Computed values

Ge5SiN8 [Pm], +0.5% uniaxial strain along [010]
functional: DFT (LDA)
effective mass of electrons: 0.32 mₑ

BaSrTi2O6 [Amm2], +1.5% uniaxial strain along [001], other dimensions held
functional: DFT (PBE)
effective mass of electrons: 0.66 mₑ

In$_{2}$AlGaO$_{6}$ [R3, no. 146], strained +1.5% in shear between [1-100] and [0001]
functional: DFT (LDA)
effective mass of electrons: 0.23 mₑ

ordered Sc$_{0.6}$In$_{0.4}$N [R-3m, no. 166], at 4 gigapascals
functional: DFT (PBEsol)
effective mass of electrons: 0.60 mₑ

NaLiIr$_{2}$O$_{4}$ [P2/m, no. 10]
functional: DFT (PBE)
remark: doubtful
effective mass of electrons: 1.14 mₑ

ilmenite-type magnesium titanium trioxide
functional: DFT (PBE)
remark: doubtful: the k-points may have missed a band edge, or a crossing of bands
effective mass of electrons: 3.55 mₑ

ordered W$_{0.5}$Mo$_{0.5}$Se$_{2}$, 2D sheet, uniaxially strained by +0.75% along a shortest lattice vector
functional: revPBE
remark: doubtful
effective mass of electrons: 0.47 mₑ

HfZr$_{2}$GeO$_{8}$ [Amm2, no. 38]
functional: SCAN
effective mass of electrons: 0.61 mₑ

NaAsNBr [R3m, no. 160], at the lattice parameters of NaAsNCl
functional: DFT (r2SCAN)
effective mass of electrons: 0.50 mₑ

BaSrMg$_{4}$Bi$_{4}$ [P-3m1, no. 164], under uniaxial strain of +2.4% in the [1-100] direction, other dimensions fixed
functional: DFT (PBEsol)
remark: doubtful: the gap is so narrow that the bands may be inverted
effective mass of electrons: 0.03 mₑ

PbZrO$_{2}$Br$_{2}$ [P4mm, no. 99]
functional: PBE+rVV10L
effective mass of electrons: 1.28 mₑ

vacancy-ordered double perovskite cesium hexachloroplatinate(IV), -1.5% (001) biaxial strain
functional: DFT (PBEsol)
effective mass of electrons: 0.79 mₑ